Computed values

Formula, Space group, Theory, Remark, Energy of mixing from BaP3 and BaAs3 in the C2/m structure [meV/atom]
Ba2As5P, "Cm, #8", TPSS, doubtful: it includes the strain energy of another functional's geometry, 9.021